Computed values

When gaseous RhMeF2⁻ (doublet, anion of: difluoro(methyl)rhodium) is calculated with ωB97X-D3(BJ), the ZPVE is 1.053 eV, the lowest harmonic wavenumber ν̃_min is 40 cm⁻¹ and the largest harmonic wavenumber is 3106 cm⁻¹.
When an O vacancy holding one H in amorphous InGaZnO4 (mean over sites) is calculated with r2SCAN meta-GGA (remark: a learned potential made the glass; not checked against measurements; leaves out levels buried in the valence band, so may be too shallow; some of its traps are shallow in r2SCAN, and may ionise in a larger cell), the filled Kohn-Sham defect level relative to the conduction band minimum, charge -1 is -0.18 eV.
When the reaction HfI* + Cl* + HI(g) → HfI2* + HCl(g) at a top Hf atom (originally bonded to 4 O and 3 Cl) on m-HfO2(-111) chlorinated to 9.2 Cl per nm² (A = 1.31 nm² per surface cell) is calculated with rev-vdW-DF2//r2SCAN+rVV10 (remark: not checked against measurements; includes the strain of a crowded layer; may include a rearrangement of the surface), the reaction energy ΔE for taking up the ligand is 0.19 eV.
When a freestanding (101)-oriented Hf0.5Zr0.5O2 thin film 8 cation layers thick, cut from the ferroelectric orthorhombic Pca2_1 phase (+1.5% in-plane biaxial strain, no adsorbates, polar axis along [001], Hf and Zr on alternating planes) is calculated with r2SCAN on r2SCAN+rVV10 geometries (remark: not checked against measurements; it may have no barrier to the lower form; only metastable), the vacuum level difference between the polar faces (positive minus negative) is -1.65 eV.
We ran HSE06 hybrid DFT on a gallium self-interstitial in beta-gallium(III) oxide [C2/m] (N↑ − N↓ equivalent to 0 μB at q = +3 and 1 μB at q = +2) (remark: one charge is never the lowest (negative U); the host also self-traps holes; such energies were too low in their lab check) and found that its vertical emission energy for recombination of a valence band hole with the defect in charge state +2 is 2.07 eV.
We ran BEEF-vdW on rescaled rev-vdW-DF2 geometries on Mg_Rh in RhSi(011) (structure type MnP, Si termination, depth 3.3 Å) (indices refer to a cell with b < a < c) (remark: the same calculation in rev-vdW-DF2 missed its lab check on pure metals) and found that its Mg_Rh defect formation energy with chemical potentials from solid Mg and solid Rh is 1.75 eV.
We ran HSE06 (partly with r2SCAN force constants) + T-matrix and Boltzmann transport on a substitutional phosphorus impurity at the silicon site in zinc-blende Ge0.5Si0.5 (ordered model, q = +1, n_def = 1×10²⁰ cm⁻³, without phonon-carrier scattering) (remark: the same calculation in r2SCAN missed its lab check on dopants that give free carriers; the real, disordered material conducts heat much less well) and found that its κL (300 K, boundary MFP 20 nm) is 10.2 W/m-K, its κL (300 K, boundary MFP 100 nm) is 27.8 W/m-K and its κL (300 K, boundary MFP 1000 nm) is 67.2 W/m-K.
When GaN [P63mc] (wurtzite structure, under a constant hydrostatic pressure of 8 GPa, in tension along [2-1-10], other stresses relaxed, stress and strain counted from the hydrostatic state) is calculated with r2SCAN meta-GGA, the enthalpy per atom at 15% tensile strain relative to zero strain is 184.6 meV atom⁻¹, the enthalpy per atom at 17.5% tensile strain relative to zero strain is 238.9 meV atom⁻¹, the enthalpy per atom at 20% tensile strain relative to zero strain is 295.4 meV atom⁻¹, the enthalpy per atom at 22.5% tensile strain relative to zero strain is 352.6 meV atom⁻¹ and the enthalpy per atom at 23.8% tensile strain relative to zero strain is 380.5 meV atom⁻¹.